Calculated properties

compound	case	theory	remark	result
low-density non-crystalline InGaZnO4 (mass density 5.53 g/cm³)	O atom (bonded to 1 In, 1 Ga and 1 Zn; to 1 In, 1 Ga and 2 Zn without the defect; 2.23 Å from the defect) at an O vacancy holding one H (charge -1; as H on metal; the missing O was bonded to 3 In and 1 Ga; nearest metals Zn at 1.4 Å, In at 1.8 Å, In at 2.3 Å, Ga at 3.0 Å and Ga at 3.5 Å)	r²SCAN	not checked against measurements; a learned potential made the glass; metals trap two of the electrons, and in HSE06 such forms are almost never as stable as charge +1; includes a lasting rearrangement of the glass; without the cell's charged background, about 0.2 eV higher per unit of positive charge; with the core hole its sign may differ	ΔEB(O 1s, initial state) with respect to the pristine-film O average 0.17 eV; initial-state O 1s core-level binding energy shift relative to the same atom in the defect-free structure 0.30 eV
the gas-phase abstraction Ga(CH3)3 + H → Ga(CH2)(CH3)2 + H2	-	transition-state theory with Eckart tunneling on r2SCAN-D4//ωB97X-D3(BJ)	-	log₁₀ of the rate coefficient in cm³ molecule⁻¹ s⁻¹ at 100 °C in the high-pressure limit -10.8; log₁₀ of the rate coefficient in cm³ molecule⁻¹ s⁻¹ at 200 °C in the high-pressure limit -10.7; log₁₀ of the rate coefficient in cm³ molecule⁻¹ s⁻¹ at 300 °C in the high-pressure limit -10.6; log₁₀ of the rate coefficient in cm³ molecule⁻¹ s⁻¹ at 400 °C in the high-pressure limit -10.5
bare CoSi2(111), ending in a Si-Co-Si trilayer	surface Si atom (bonded to 3 Co and 3 Si, and to Cl of the adsorbate; 0.1 Å below the adsorbate-free surface's top heavy atom) beside reacted SiMeCl3 (split into CH3Cl2Si (on Co and Si) and Cl (on Co and Si)), coverage 0.91 per nm²	RPBE ΔSCF on r2SCAN+rVV10 geometries	its lab check passed, but had no case like this; other products may be lower	Si 2p3/2 BE (vs. EF, one-point calibration to experiment) 99.63 eV; Si 2p3/2 relative binding energy (substrate line set to zero) 0.14 eV
the midpoint of the slip by 1/2[1-11] on (110) in a random bcc W0.75V0.25 alloy	without segregation	r²SCAN	not checked against measurements	generalized stacking fault energy 1843 mJ/m²